SrRuO4 (I41/a), at 300 K by r2SCAN -> frequency at 50% cumulative lattice thermal conductivity for 100 nm grains 65 1/cm, frequency at 90% cumulative lattice thermal conductivity for 100 nm grains 236 1/cm
monoclinic O$_{20}$Sn$_{9}$Ti (C2/m), 600 K by r2SCAN -> frequency at 50% cumulative lattice thermal conductivity for 100 nm grains 105 1/cm, frequency at 90% cumulative lattice thermal conductivity for 100 nm grains 244 1/cm
monoclinic CeClO$_{4}$V (C2/m), 300 K by r2SCAN -> frequency at 50% cumulative lattice thermal conductivity for 100 nm grains 60 1/cm, frequency at 90% cumulative lattice thermal conductivity for 100 nm grains 315 1/cm
rhombohedral Hf$_{2}$Ru$_{3}$Sb$_{2}$ (R3m), 300 K by r2SCAN -> frequency at 50% cumulative lattice thermal conductivity for 100 nm grains 88 1/cm, frequency at 90% cumulative lattice thermal conductivity for 100 nm grains 172 1/cm
Co2O3 (Pbca), at 600 K by r2SCAN+U -> frequency at 50% cumulative lattice thermal conductivity for 100 nm grains 165 1/cm, frequency at 90% cumulative lattice thermal conductivity for 100 nm grains 296 1/cm
monoclinic Ba$_{3}$Ca$_{2}$N$_{6}$Si$_{2}$ (C2/c), 300 K by r2SCAN -> frequency at 50% cumulative lattice thermal conductivity for 100 nm grains 57 1/cm, frequency at 90% cumulative lattice thermal conductivity for 100 nm grains 258 1/cm
rhombohedral Ca$_{3}$O$_{6}$Te (R$\bar{3}$), 300 K by r2SCAN -> frequency at 50% cumulative lattice thermal conductivity for 100 nm grains 85 1/cm, frequency at 90% cumulative lattice thermal conductivity for 100 nm grains 190 1/cm
rhombohedral Ba$_{3}$Ir$_{2}$O$_{9}$ (R$\bar{3}$c), 600 K by r2SCAN -> frequency at 50% cumulative lattice thermal conductivity for 100 nm grains 48 1/cm, frequency at 90% cumulative lattice thermal conductivity for 100 nm grains 192 1/cm
rhombohedral F$_{6}$GaRh (R$\bar{3}$), 300 K by r2SCAN -> frequency at 50% cumulative lattice thermal conductivity for 100 nm grains 93 1/cm, frequency at 90% cumulative lattice thermal conductivity for 100 nm grains 198 1/cm
monoclinic BCa$_{2}$ClO$_{3}$ (P2$_{1}$/c), 300 K by r2SCAN -> frequency at 50% cumulative lattice thermal conductivity for 100 nm grains 79 1/cm, frequency at 90% cumulative lattice thermal conductivity for 100 nm grains 196 1/cm
Er3Au3Sb4 (I-43d), at 300 K by r2SCAN -> frequency at 50% cumulative lattice thermal conductivity for 100 nm grains 31 1/cm, frequency at 90% cumulative lattice thermal conductivity for 100 nm grains 89 1/cm
monoclinic CeCs$_{2}$La$_{2}$S$_{6}$ (C2/m), 300 K by r2SCAN+rVV10 -> frequency at 50% cumulative lattice thermal conductivity for 100 nm grains 65 1/cm, frequency at 90% cumulative lattice thermal conductivity for 100 nm grains 118 1/cm